formula	space group	theory	computed min. direct gap [eV]	D<sub>calc</sub> [g/cm³]	E<sub>compound</sub> − E<sub>competing</sub> phases [meV atom⁻¹]
AlFeSr<sub>2</sub>O<sub>6</sub>	Fm-3m	r²SCANh	1.14	5.53	46
SnCaBa	Pnma	HSE06	0.69	4.28	-60